Computed values

Calculations on GeAs in I4mm with PBEsol yield a ρ_max/ρ_min over crystal directions of 7.16, a ρel-ph (T = 300 K, lowest-resistivity direction) of 6.20 μΩ-cm, a ρ(300 K) for 8 nm × 8 nm wire of 17.0 μΩ-cm, a Drude scattering time τ at 300 K of 8.7 fs, a ħω_p (PBEsol) of 8.05 eV and a ρph(77 K) from Ziman's resistivity formula of 1.40 μΩ-cm. With PBEsol, we obtain for GeSeTh in I4/mmm, No. 139 a ρ_max/ρ_min over crystal directions of 4.47, a ρel-ph (T = 300 K, lowest-resistivity direction) of 20.73 μΩ-cm, a ρ(300 K) for 8 nm × 8 nm wire of 46.4 μΩ-cm, a Drude scattering time τ at 300 K of 10.7 fs, a ħω_p (PBEsol) of 4.04 eV and a ρph(77 K) from Ziman's resistivity formula of 5.81 μΩ-cm. Calculations on Ba₂NaO in Cmme, No. 67 with PBEsol yield a ρ_max/ρ_min over crystal directions of 1.62, a ρel-ph (T = 300 K, lowest-resistivity direction) of 24.17 μΩ-cm, a ρ(300 K) for 8 nm × 8 nm wire of 45.9 μΩ-cm, a Drude scattering time τ at 300 K of 31.8 fs, a ħω_p (PBEsol) of 2.29 eV and a ρph(77 K) from Ziman's resistivity formula of 6.09 μΩ-cm. With PBEsol, we obtain for anti-CdI2-type Ag₂F a ρ_max/ρ_min over crystal directions of 5.42, a ρel-ph (T = 300 K, lowest-resistivity direction) of 10.15 μΩ-cm, a ρ(300 K) for 8 nm × 8 nm wire of 26.4 μΩ-cm, a Drude scattering time τ at 300 K of 15.8 fs, a ħω_p (PBEsol) of 4.71 eV and a ρph(77 K) from Ziman's resistivity formula of 2.39 μΩ-cm. Calculations on Na₃Tl in I4/mmm, No. 139 with PBEsol yield a ρ_max/ρ_min over crystal directions of 1.47, a ρel-ph (T = 300 K, lowest-resistivity direction) of 25.61 μΩ-cm, a ρ(300 K) for 8 nm × 8 nm wire of 37.9 μΩ-cm, a Drude scattering time τ at 300 K of 8.4 fs, a ħω_p (PBEsol) of 4.49 eV and a ρph(77 K) from Ziman's resistivity formula of 6.77 μΩ-cm. Calculations on AuTh₂ in I4/mcm, No. 140 with PBEsol yield a ρ_max/ρ_min over crystal directions of 1.51, a ρel-ph (T = 300 K, lowest-resistivity direction) of 43.34 μΩ-cm, a ρ(300 K) for 8 nm × 8 nm wire of 52.3 μΩ-cm, a Drude scattering time τ at 300 K of 5.2 fs, a ħω_p (PBEsol) of 4.08 eV and a ρph(77 K) from Ziman's resistivity formula of 12.71 μΩ-cm. With PBEsol, we obtain for Bi₂PdPt in P3̄m1, No. 164 a ρ_max/ρ_min over crystal directions of 1.58, a ρel-ph (T = 300 K, lowest-resistivity direction) of 10.49 μΩ-cm, a ρ(300 K) for 8 nm × 8 nm wire of 21.4 μΩ-cm, a Drude scattering time τ at 300 K of 8.6 fs, a ħω_p (PBEsol) of 6.90 eV and a ρph(77 K) from Ziman's resistivity formula of 2.62 μΩ-cm. With PBEsol, we obtain for HfInNTi in P3̄m1, No. 164 a ρ_max/ρ_min over crystal directions of 2.37, a ρel-ph (T = 300 K, lowest-resistivity direction) of 24.98 μΩ-cm and a ρ(300 K) for 8 nm × 8 nm wire of 44.6 μΩ-cm. Calculations on MgN₂Ni₆Zn in Fm3̄m, No. 225 with PBEsol yield a ρ_max/ρ_min over crystal directions of 1.00, a ρel-ph (T = 300 K, lowest-resistivity direction) of 80.95 μΩ-cm, a ρ(300 K) for 8 nm × 8 nm wire of 102.8 μΩ-cm, a Drude scattering time τ at 300 K of 5.2 fs, a ħω_p (PBEsol) of 3.40 eV and a ρph(77 K) from Ziman's resistivity formula of 16.91 μΩ-cm. With PBEsol, we obtain for AgTaS2 in P63/mmc a ρ_max/ρ_min over crystal directions of 2.40, a ρel-ph (T = 300 K, lowest-resistivity direction) of 110.92 μΩ-cm, a ρ(300 K) for 8 nm × 8 nm wire of 156.9 μΩ-cm, a Drude scattering time τ at 300 K of 8.3 fs, a ħω_p (PBEsol) of 2.07 eV and a ρph(77 K) from Ziman's resistivity formula of 32.07 μΩ-cm. Calculations on As₂BaPt in Cmcm, No. 63 with PBEsol yield a ρ_max/ρ_min over crystal directions of 4.00, a ρel-ph (T = 300 K, lowest-resistivity direction) of 22.62 μΩ-cm, a ρ(300 K) for 8 nm × 8 nm wire of 32.7 μΩ-cm, a Drude scattering time τ at 300 K of 9.2 fs, a ħω_p (PBEsol) of 4.03 eV and a ρph(77 K) from Ziman's resistivity formula of 6.29 μΩ-cm. Calculations on Na2Ca2N in R-3m with PBEsol yield a ρ_max/ρ_min over crystal directions of 26.95, a ρel-ph (T = 300 K, lowest-resistivity direction) of 5.22 μΩ-cm and a ρ(300 K) for 8 nm × 8 nm wire of 17.5 μΩ-cm.